Simulation summary

crystal & space group & method & result & expt. \\
\hline
La6PtP2S3 & C2/m & r²SCAN+rVV10 & magnetisation 0.015 T; spin polarisation at Fermi level 5 % & - \\
SrYZn2 & P4/mmm & DFT (r2SCAN) & electrons per atom (filled shells, Y 4d) 2.7; band centre from the Fermi level (filled shells, Y 4d) -1.65 eV; electrons per atom (filled shells, Zn 3d) 10; band centre from the Fermi level (filled shells, Zn 3d) -7.20 eV & - \\
In2VBr4 & Pbam & r²SCAN+U+rVV10 shifted to the HSE06 gap & computed onset above band gap 0.51 eV; onset of direct absorption at 10 per μm 2.82 eV; direct absorption at 589 nm 1.2 per μm; efficiency of an ideal solar cell 0.5 μm thick by direct absorption 14.6 % & - \\
FeSb3(PO4)6 & R3 & hybrid DFT (HSE06) & computed least direct gap 4.76 eV; computed band gap with spin-orbit coupling 4.59 eV & - \\
KTl3F6 & P21/c & hybrid DFT (HSE06) & computed band gap 4.3 eV & - \\
Y2IrSb & Amm2 & DFT (r2SCAN) & reflectance (450 nm) 54 %; reflectance (550 nm) 50 %; reflectance (633 nm) 47 %; reflectance (650 nm) 48 % & - \\
Ba2RhPdGe & P4/nmm & DFT (r2SCAN) & interband ε2 (0.5 eV) 31; interband ε2 (0.75 eV) 21; interband ε2 (1 eV) 16; interband ε2 (1.25 eV) 19; interband ε2 (1.5 eV) 15; interband ε2 (2 eV) 12 & - \\
La3Cu2Zn7 & R-3m & DFT (r2SCAN) & permittivity at 633 nm (ε1) -8.2; permittivity at 633 nm (ε2) 21 & - \\
CsMoHP2O9 & P21/c & DFT (r2SCAN) & elastic constant (C44) 17.9 GPa; elastic constant (C55) 10.2 GPa; elastic constant (C66) 6.3 GPa; elastic constant (C15) -1.5 GPa; elastic constant (C25) 2.8 GPa; elastic constant (C35) 2.8 GPa & - \\
FeP3O9 & P-1 & hybrid DFT (HSE06) & sizes of the largest moments within atomic spheres (Fe) 4.05 μB & - \\
Zr4VFe5 & P4/mmm & DFT (r2SCAN) & net magnetic moment 0.3 μB per atom & - \\
AlSbO3 & P212121 & r²SCAN+rVV10 & electron mass (along a) 1.3 m_e; electron mass (along c) 1.5 m_e; electron mass (along b) 2.9 m_e & - \\
Ca8Fe3N8 & C2/m & DFT (r2SCAN) & elastic constant (C44) 49.7 GPa; elastic constant (C55) 44.7 GPa; elastic constant (C66) 46.0 GPa; elastic constant (C15) 7.3 GPa; elastic constant (C25) -2.5 GPa; elastic constant (C35) 1.7 GPa & - \\
Ca3Ru4Ga4 & I-43m & DFT (r2SCAN) & wavelength (dip in reflectance) 460 nm; reflectance (dip in reflectance) 36 % & - \\
Y2Au3Sn2 & R-3m & DFT (r2SCAN) & unscreened plasma energy of free electrons 3.43 eV; least unscreened plasma energy over polarisations 2.69 eV; lowest plasmon 12.74 eV; plasmonic quality −ε1/ε2 at 633 nm 0.12; sunlight absorbed by an opaque piece 40 %; daylight through a 10 nm film 21 % & - \\
La2TiIr3Si4 & P-4m2 & DFT (r2SCAN) & computed band gap with spin-orbit coupling 0.00 eV & - \\
Ba2PdUO6 & C2/m & r²SCAN shifted to the HSE06 gap & refractive index at 589 nm (nearly perpendicular to the bc plane) 2.15; refractive index at 589 nm (along b) 2.36; refractive index at 589 nm (at 4° from c) 2.39 & - \\
ZnGeN2 & P21/c & DFT (r2SCAN) & computed band gap 2.1 eV & ZnGeN2 (Pna21): band gap = 3.4 eV (photoluminescence) \\
ordered RuI2.5Cl0.5 & Amm2 & r²SCAN+rVV10 & permittivity at 633 nm (ε1) 8.2; permittivity at 633 nm (ε2) 5.8 & - \\
NiV2F12 & P-1 & r²SCAN+U+rVV10 & electrons per atom (filled shells, Ni 3d) 8.1; band centre from the valence band top (filled shells, Ni 3d) -1.45 eV; electrons per atom (filled shells, V 3d) 2.6; band centre from the valence band top (filled shells, V 3d) -4.53 eV; electrons per atom (filled shells, F 2p) 5.5; band centre from the valence band top (filled shells, F 2p) -2.93 eV & - \\
YAuGa3 & I-4m2 & DFT (r2SCAN) & mean Bader basin volume (Y) 16.8 Å³; mean Bader basin volume (Au) 24.3 Å³; mean Bader basin volume (Ga) 17.7 Å³ & - \\
SrCa2CuF8 & P-1 & r²SCAN shifted to the HSE06 gap & refractive index at 589 nm (at 42° from b) 1.43; refractive index at 589 nm (at 36° from c) 1.46; refractive index at 589 nm (at 48° from a) 1.47 & - \\
Ti6C2N & P42/mnm & DFT (r2SCAN) & absorption of a small sphere in water (400 to 700 nm) 14 μm²/μm³; absorption of a small sphere in water (700 to 1350 nm) 6.8 μm²/μm³ & - \\
ScAgAl2 & P4/mmm & DFT (r2SCAN) & mean Bader basin volume (Sc) 11.4 Å³; mean Bader basin volume (Ag) 23.5 Å³; mean Bader basin volume (Al) 17.8 Å³ & - \\
Ca2PtAu3Ga4 & P-4m2 & DFT (r2SCAN) & width of hyperbolic range 0.00 eV; mean interband ε2 from 800 to 2500 nm 46 & - \\
C12H32Cl2MgN4O6 & P-1 & hybrid DFT (HSE06) & computed least direct gap 5.93 eV; computed band gap with spin-orbit coupling 5.90 eV & - \\
BiMgTi(PO4)3 & R3c & hybrid DFT (HSE06) & computed least direct gap 3.08 eV; computed band gap with spin-orbit coupling 3.06 eV; computed least direct gap with spin-orbit coupling 3.06 eV & - \\
W3Te2Se4 & P3m1 & r²SCAN+rVV10 & density 9.04 g/cm³ & - \\
ThCu4Au & F-43m & DFT (r2SCAN) & states at the Fermi level 0.51 per eV per atom & - \\
ScPt2B & P6222 & DFT (r2SCAN) & mean Bader basin volume (Sc) 10.6 Å³; mean Bader basin volume (Pt) 21.6 Å³; mean Bader basin volume (B) 6.5 Å³ & - \\
Cu2InAlTe4 & I-4 & r²SCAN+rVV10 & mean electron effective mass 0.19 electron masses & - \\
Sr2TcO4 & I4/mmm & DFT (r2SCAN) & field gradient Vzz (Sr) -4.23 ×10²¹ V/m²; field gradient's asymmetry (Sr) 0.01; quadrupole coupling size (Sr) 31.2 MHz; highest NQR line (Sr) 5.19 MHz; field gradient Vzz (Tc) 0.31 ×10²¹ V/m²; field gradient's asymmetry (Tc) 0.13 & - \\